Computed values

We ran rev-vdW-DF2 on O₃ adsorbed on Ru(101̄5) precovered with 1.2 dmbd per nm² (1.69 nm² cell, dmbd: 2,3-dimethylbutadiene) (remark: this method missed its lab check on clean surfaces; includes a transfer of charge that depends on the cell, and is probably overstated; an adsorbed state may be short-lived; only a state on top of the layer, and a chemisorbed one may have been missed; it may split as it lands) and found that its surface binding energy of the adsorbate, Eb (negative if bound) is -0.70 eV. When 4H-SiC (P63mc) doped with cadmium to 1.3×10²¹ cm⁻³ (2.78% of the silicon sites) (periodic neutral impurity centers of 3m symmetry, hexagonal site with a first shell of 4 C, pristine r2SCAN lattice vectors, non-SOC calculation) is calculated with TASK on r2SCAN geometries (remark: not checked against measurements; another form is close in energy, and other methods may prefer it; the valence band edge is ill-defined), the theoretical mean energy of the third-lowest minority-spin impurity band in the gap (above the valence band edge) is 0.860 eV, the theoretical bottom of the third-lowest minority-spin impurity band in the gap (above the valence band edge) is 0.62 eV, the theoretical top of the third-lowest minority-spin impurity band in the gap (above the valence band edge) is 1.05 eV, the filling of the third-lowest minority-spin impurity band in the gap is 0.0 %, the share on Cd of the third-lowest minority-spin impurity band in the gap is 19 % and the share on Cd's neighbors of the third-lowest minority-spin impurity band in the gap is 40 %. When an O atom (bonded to 1 In and 2 Zn at 1.94 to 2.08 Å) in amorphous 2:1:2 indium-gallium-zinc oxide (non-defective cell, melt-quench realization 7) is calculated with r2SCAN meta-GGA (remark: such values missed their lab check; a learned potential made the glass), the NQCC C_Q for ¹⁷O is -2.95 MHz and the quadrupolar asymmetry parameter ηQ is 0.56. When acetic acid on the clean GaP(110) surface (adsorbed as the whole molecule, 0.80 per square nanometre) is calculated with r2SCAN+rVV10 (remark: this method missed its lab check), the adsorption energy, negative when adsorption is favourable is -1.20 eV. We ran DFT (PBEsol) on the band of the Ge-H stretch of GeH bonded to three Ge (4 modes per cell) at the reacting site after the step S-H* + HfCl4 → S-HfCl3* + HCl on SH/H-terminated Ge(100)-(2×1) (one of each per dimer, all SH on the same side of the dimer row) (simulation cell of 1.3 nm²) (remark: not checked against measurements; the product may have lower forms) and found that its IR intensity per cell with the field normal to the surface is 17 km/mol. We ran PBEsol (partly with r2SCAN force constants) + T-matrix and Boltzmann transport on a germanium dopant on a tellurium site in ZnTe (zinc telluride) [#216] (q = -2, defect density 1×10²⁰ cm⁻³, without phonon-carrier scattering) (remark: the same calculation in r2SCAN missed its lab check on dopants that give free carriers; the defect's scattering is probably a little low; the change in the bonds probably reaches beyond the atoms calculated) and found that its LTC at 300 K with the defect modelled solely by changes in interatomic force constants is 16.7 W/(m·K). We ran DD-r2SCAN on a phosphorus dopant on a silicon site neighboring a magnesium dopant on a silicon site in low quartz (silica) (lowest-energy configuration for each charge state) (remark: the supercell may bias an open shell's anisotropy; not checked against measurements) and found that its minimum principal component of the elastic dipole tensor for q = 0 (positive = expansive) is -1.2 eV, its middle principal value of the elastic dipole tensor Pij at q = 0 (positive = expands the crystal) is 0.7 eV and its maximum eigenvalue of the elastic dipole tensor Pij for q = 0 (positive = expansive) is 6.7 eV. When an iron dopant on a nitrogen site in NbN (niobium nitride) [#187] (chemical potentials bounded by the elemental phases or spontaneous vacancy formation, competing compounds not considered) is calculated with r2SCAN meta-GGA (remark: not checked against measurements), the defect formation energy of dissolved Fe, Nb-rich chemical potentials, bulk Fe reference is 6.30 eV and the defect formation energy of dissolved Fe, N-rich chemical potentials, bulk Fe reference is 8.96 eV. When the fluorine interstitial in ZrC (zirconium carbide) [#225] (energetically most favorable site, gaseous F₂ as the F reservoir) is calculated with r2SCAN+rVV10 on rescaled r2SCAN geometries (remark: not checked against measurements), the solution energy E_sol excluding zero-point energy is -0.93 eV and the dissolution energy with r2SCAN zero-point correction is -0.91 eV. When antipolar orthorhombic (Pbca) ZrO2 with Sc on 6.25% of the cation sites and V on 6.25% of the cation sites (stress-free, one quasi-random Zr28Sc2V2O64 cell) is calculated with DFT (PBEsol) (remark: not checked against measurements), the shortest pseudocubic lattice parameter is 4.991 Å, the intermediate axis length of the pseudocubic unit cell is 5.051 Å and the maximum pseudocubic lattice parameter is 5.219 Å. We ran r2SCAN meta-GGA on the oxygen interstitial in wurtzite aluminum nitride [#186] (total spin moment of 1 μB in the +1 charge state and 0 μB in the 0 charge state) (remark: the same atoms are lower as another defect; other motions may carry the capture; from an extrapolated curve; such barriers missed their lab check, and real ones can be far lower) and found that its Marcus barrier height for electron trapping at the defect with charge +1 is 2.01 eV. When a vanadium dopant on a silicon site neighboring a chlorine dopant on a carbon site in 4H-silicon carbide (4H polytype, charge 0, spin 1, on the quasi-cubic site of C and the quasi-cubic site of Si, about Cs symmetry, nucleus: Si with 4 C at 1.84 to 1.90 Å, 3.16 Å from the atom with the most spin, mean of 4 alike) is calculated with HSE06 hybrid DFT, the spin density integrated over the atom's Voronoi cell is 0.005 electrons, the integrated s spin density inside the atomic PAW sphere is 0.001 electrons and the p contribution to the site's PAW-sphere spin magnetisation is 0.002 electrons. When Si on As's site at the As core of the perfect 60° dislocation in GaAs [F-43m] (Burgers vector 1/2⟨110⟩, line along ⟨110⟩, glide plane (111), core structure: glide set, with a 5/7 ring and a single period, one defect per 16.0 Å of line) is calculated with HSE06 on r2SCAN geometries (remark: not checked against measurements; includes the potential of a charged line, which depends on the cell), the charge transition level ε(+1/-1) at the dislocation core, relative to the bulk VBM is 0.95 eV. When a shorted capacitor of polar (Pca21) Hf0.5Zr0.5O2 (001) between W(110) electrodes (8 cation planes thick, ordered alloy, bcc W strained to fit the film, abrupt single-domain model, polarization counted from cubic fluorite, with Ru in place of the metal of the electrode's first plane at its top interface, polarized toward the top interface) is calculated with PBEsol on r2SCAN+rVV10 geometries (remark: not checked against measurements; an electrode reconstructed), the out-of-plane electric field E_film (negative if opposed to the polarization P) is 4.7 MV/cm. We ran HSE06 hybrid DFT on a tantalum dopant on a tin site neighboring an aluminum dopant on a tin site in tetragonal rutile tin dioxide (charge +1, spin 1/2, about Cs symmetry, nucleus: Sn with 6 O at 2.01 to 2.21 Å, 2.21 Å from the atom with the most spin) (remark: the isotropic part lacks core polarization) and found that its smallest-magnitude principal value of the ¹¹⁹Sn hyperfine tensor is 87.7 MHz, its ¹¹⁹Sn hyperfine A-tensor eigenvalue with the second-largest absolute value is 90.4 MHz and its largest-magnitude ¹¹⁹Sn A-tensor principal component is 103 MHz. When the reaction SiH3N(CH3)2* → SiH2N(CH3)2* + H* on Si-terminated Mo3Si(110) precovered with 3.7 N(CH3)2 per nm² (1.35 nm² cell) is calculated with harmonic transition-state theory on rev-vdW-DF2 (remark: this method missed its lab check on clean surfaces' barriers; the layer rearranges into a higher form than its reference, and a lower one may exist; the search may have missed a lower arrangement of the layer; may be too fast, as any rise to the separated fragments isn't counted), the 200 °C forward rate constant, log10(k/s⁻¹) is 11.9, the 300 °C forward rate constant, log10(k/s⁻¹) is 12.2 and the 400 °C forward rate constant, log10(k/s⁻¹) is 12.4. We ran ωB97M-V/SMD//B3LYP-D4 on the aqueous cleavage of the Si-O bond of Si(OSiH3)F2-OSiH3 (a cluster model of SiO2) by acid hydrolysis with H3O⁺ (no further explicit waters, etchant at 1 mol/L, associative path) (remark: this method missed its lab check; with so few waters the barrier may be far off) and found that its gas-phase electronic energy component of the Gibbs free energy of activation at 25 °C is -99.6 kJ/mol, its continuum solvation component of the Gibbs free energy barrier at 25 °C is 156.2 kJ/mol, its zero-point energy contribution to the Gibbs free energy of activation at 25 °C is 5.2 kJ/mol, its thermal enthalpy contribution to ΔG‡ at 25 °C is -2.8 kJ/mol and its −TΔS contribution to ΔG‡ at 25 °C is 43.3 kJ/mol. When the band of the antisymmetric Hf-Cl stretch of Cl bonded to Hf (mixed with the antisymmetric In-O stretch of OH bonded to three In; the lower in wavenumber of 2 such; one mode per cell) at the reacting site after the step O-H* + HfCl4 → O-HfCl3* + HCl on bixbyite In₂O₃(111) hydroxylated to 3.4 bridging OH groups per nm² (simulation cell of 1.8 nm²) is calculated with r2SCAN+rVV10 (remark: such values missed their lab check in r2SCAN+rVV10; the product may have lower forms; less sure, as it couples to atoms that were held), the harmonic wavenumber is 301 cm^-1 and the ω_harm (D in place of H) is 298 cm^-1. We ran harmonic transition-state theory on rev-vdW-DF2 on Al(CH₃)₂Cl* → Al(CH₃)₂* + Cl* on Al-precovered Al/Ni-terminated NiAl(110) (12.8 Al/nm²) (A = 0.94 nm²) (remark: this method missed its lab check on clean surfaces' barriers; an adsorbed state may be short-lived; the surface itself rearranges; further bonds break past the saddle) and found that its 300 °C reverse rate constant per site at unit coverages, log10(k/s⁻¹) is 10.5. When a scandium dopant on a zirconium site neighboring a carbon dopant on an oxygen site in monoclinic zirconia (charge 0, spin 1/2, on the O site with 3 Zr at a mean 2.09 Å, about C1 symmetry, nucleus: O with 3 Zr at 2.01 to 2.11 Å, 2.82 Å from the atom with the most spin) is calculated with r2SCAN on HSE06 geometries (remark: this charge is never the stable one; in a test radical the isotropic part was over 25% off the all-electron value), the isotropic ¹⁷O hyperfine constant A_iso is -6.66 MHz and the electron–nuclear dipolar coupling constant T for ¹⁷O (A∥ = A_iso + 2T) is -2.32 MHz. When the gas-phase dissociation MgCpCl⁻ → MgCl + Cp⁻ is calculated with ωB97M-V//ωB97X-D3(BJ) (remark: not checked against measurements), the dissociation energy (T = 0 K) is 2.06 eV. We ran optB86b-vdW on an antiparallel bilayer of CdI2-type ZnBr2 on HfSe2 sliding from AbC AcB to AbC BaC stacking (site order bottom to top, uppercase = anion, coherently strained layers) (remark: not checked against measurements; sensitive to the choice of valence shells) and found that its Eb in AbC AcB stacking is 19.05 meV Å⁻², its barrier height for sliding out of AbC AcB stacking is 17.20 meV per unit cell, its energy barrier per unit area for interlayer sliding away from AbC AcB stacking is 1.427 meV Å⁻², its barrier height for sliding out of AbC BaC stacking is 8.12 meV per unit cell and its maximum interlayer shear stress for sliding out of AbC AcB stacking is 304 MPa. When the HF-mediated oxidation of the Si-Si linkage of cluster SiH₂(OH)-SiH₃ (silicon model) by peracetic acid in H2O (multi-step oxidation pathway, 3 extra explicit waters, 1 mol L⁻¹ pre-associated etchant) is calculated with PBE0-D3(BJ)/SMD//B3LYP-D4 (remark: this method missed its lab check; the change with temperature is unreliable), the log10 of the Eyring rate constant per bond (s⁻¹) at 80 °C and 1 M preassociated etchant is 0.7. We ran r2SCAN+rVV10 on initially bare Au(100), after adsorbing 3.0 S per nm² (1.34 nm² cell) and found that its number of severed backbonds in the slab cell is 0. When the reaction Cu(hfac)2* → Cu(hfac)* + hfac* on Al-terminated θ-CuAl2(001) precovered with 10.9 H per nm² (1.83 nm² cell, hfac: hexafluoroacetylacetonate) is calculated with harmonic transition-state theory on optB88-vdW//rev-vdW-DF2 (remark: the same calculation in rev-vdW-DF2 missed its lab check on clean surfaces' barriers; the surface itself rearranges; the layer rearranges into a higher form than its reference, and a lower one may exist; it may split as it lands; the saddle has no imaginary mode on a rigid slab; may be too fast, as any rise to the separated fragments isn't counted), the 200 °C forward rate constant, log10(k/s⁻¹) is 11.9, the 300 °C forward rate constant, log10(k/s⁻¹) is 12.0 and the 400 °C forward rate constant, log10(k/s⁻¹) is 12.1. We ran r2SCAN with half a core hole on an O atom (neighbours Ga at 1.85 Å (which has 4 O), Zn at 1.88 Å (4 O), Ga at 1.92 Å (4 O)) in amorphous 1:3:2 indium-gallium-zinc oxide (no defects, quench #8, broadening = 1 eV, energy calibrated to expt. ZnO peak) (remark: not checked against measurements; a learned potential made the glass) and found that its O K-edge XANES peak height (absolute cross section, peak 1 of 3) is 1.24 Mb, its O K-edge absorption cross section at the 2nd of 3 peaks is 1.12 Mb and its O K-edge NEXAFS cross section at the 3rd of 3 maxima is 0.46 Mb. When an O vacancy with added H near the interface of SiO2 on the polar faces of 4H-SiC (model 3) (0.8 Å into the amorphous SiO2 from interface 1, the Si face, (0001), of 4H-SiC against SiO2) is calculated with HSE06 hybrid DFT (remark: one site in one model; its depth differs with its charge), the net magnetic moment (spin only) in charge state 0 is 1 μB, the shortest bond length of the H atom, to Si, charge state 0 is 1.460 Å, the partial charge of the hydrogen atom from intrinsic atomic orbitals, charge state 0 is -0.17 e and the Hirshfeld spin on the main spin-bearing atom, Si, q = 0 is 0.54 μB. When an O atom (bonded to 1 In, 1 Ga and 1 Zn; to 2 In, 1 Ga and 1 Zn without the defect; 2.59 Å from the defect) at an O vacancy (charge +2; the missing O was bonded to 4 In; nearest metals In at 2.3 Å, In at 2.5 Å, In at 2.6 Å, Zn at 3.2 Å and In at 3.4 Å) in amorphous 4:2:3 indium-gallium-zinc oxide is calculated with r2SCAN meta-GGA (remark: not checked against measurements; a learned potential made the glass; without the cell's charged background, about 0.2 eV higher per unit of positive charge; with the core hole its sign may differ), the initial-state ΔBE(O 1s) vs. the O mean in the defect-free film is -0.07 eV and the O 1s BE shift (initial state only, same atom, defective minus pristine) is -0.36 eV. When the band of the O-H stretch of OH bonded to Hf (one mode per cell) at the reacting site before the step O-H* + O-Hf(OH)3* → (O)2Hf(OH)2* + H2O (earlier: HfCl4 binds at O-H and loses Cl as HCl, then H2O replaces the grafted group's Cl with OH, releasing HCl (three times)) on HfO₂(1̄11) (monoclinic, hydroxylated, terminal OH 2.3/nm², bridging OH 2.3/nm²) (simulation cell of 1.3 nm²) is calculated with rev-vdW-DF2 (remark: not checked against measurements), the IR intensity per cell with the field normal to the surface is 120 km/mol. We ran harmonic transition-state theory on r2SCAN+rVV10//rev-vdW-DF2 on the bond-breaking step Mo(CO)₄* → Mo(CO)₃* + CO* on the Mo/Si-terminated (110) slab of tetragonal MoSi₂ (remark: the same calculation in rev-vdW-DF2 missed its lab check on barriers) and found that its 300 °C reverse rate constant per site at unit coverages, log10(k/s⁻¹) is 10.2. We ran r2SCAN meta-GGA on an N vacancy decorated with 2 H atoms in the interfacial region of Si₃N₄ on the polar faces of GaN (1.4 Å inside GaN from interface 1, Si₃N₄/GaN on the (0001) Ga face) (remark: one site in one model; shallow levels aren't counted; the passivant doesn't stay bonded at the defect; its depth differs with its charge) and found that its stable charge state at the VBM of GaN is 3 e and its favored charge state under n-type-limit conditions, EF = EC of GaN is 1 e. We ran one-shot HSE06 on r2SCAN+rVV10 orbitals and geometries on a free-standing rutile (P42/mnm) GeO₂(100) slab with 6 cation layers (2×2 surface unit cell, area 51 Å², H₂O adsorbed on both sides, 3 on each) (remark: the same calculation in r2SCAN+rVV10 missed its lab check) and found that its γ_surf (mean of both faces, relative to the crystal and free H2O at 0 K) is 0.17 J/m2 and its average adsorption energy E_ads per H₂O molecule, referenced to the clean slab (negative if favourable) is -0.920 eV.